DFT results

1. amorphous InGaZnO4 generated with a cooling rate of 270 K/ps, Ga atom (bonded to 4 O; 3.93 Å from the defect) at an O vacancy holding two H (charge 0; as two H on metals; the missing O was bonded to 1 In, 1 Ga and 2 Zn; nearest metals Ga at 1.8 Å, Zn at 2.0 Å, In at 2.2 Å, Zn at 2.3 Å and In at 3.6 Å): r2SCAN (remark: such values missed their lab check; a learned potential made the glass) nuclear quadrupole coupling constant C_Q of ⁷¹Ga -16.7 MHz, asymmetry parameter η of the electric field gradient tensor 0.88